Simulation summary

According to ωB97X-D3(BJ), gaseous RhCp(OH2) (name: aqua(cyclopentadienyl)rhodium) has a Hirshfeld charge on Rh of 0.12 e, a Hirshfeld (stockholder) charge of coordinated cyclopentadienyl of -0.29 e, a Hirshfeld charge on the aqua ligand of 0.17 e, a Rh Hirshfeld spin population of 1.59, a Cp spin population (Hirshfeld) of 0.37 and a Hirshfeld spin population on the aqua ligand of 0.04. At the ωB97X-D3(BJ) level, gaseous Rh(iPr-amd)(CO)2⁺ (doublet, cation of: dicarbonyl(N,N'-diisopropylacetamidinato)rhodium) shows a Hirshfeld charge on Rh of 0.25 e, a Hirshfeld charge on the N,N'-diisopropylacetamidinato ligand of 0.60 e, a sum of the C and O Hirshfeld charges in each carbonyl ligand of 0.07 e, a Rh Hirshfeld spin population of 0.13, a Hirshfeld spin population on the N,N'-diisopropylacetamidinato ligand of 0.86 and a Hirshfeld spin population ρ_s of each carbonyl of 0.00.